Simulation summary

compound	system	theory	remark	result
4H-SiC	Fe interstitial defect, 4H polytype, charge 0, spin 1, about C3v symmetry, nucleus: C with 4 Si at 1.88 to 1.89 Å, 4.63 Å from the atom with the most spin, mean of 3 alike	PBEsol on HSE06 geometries	-	¹³C isotropic hyperfine parameter a_iso 4.63 MHz; dipolar part of the ¹³C hyperfine interaction, (A∥ − A_iso)/2 0.99 MHz; local spin population from Voronoi analysis 0.017 electrons
cubic diamond (C)	Cl substitutional, charge 0, spin 3/2, about C2v symmetry, nucleus: C with 3 C at 1.47 to 1.51 Å and 1 Cl at 1.73 Å, 3.03 Å from the atom with the most spin, mean of 2 alike	r²SCAN on HSE06 geometries	the ground state is unsure; in a test radical the isotropic part was over 25% off the all-electron value	¹³C isotropic hyperfine parameter a_iso 53.7 MHz; dipolar part of the ¹³C hyperfine interaction, (A∥ − A_iso)/2 12.0 MHz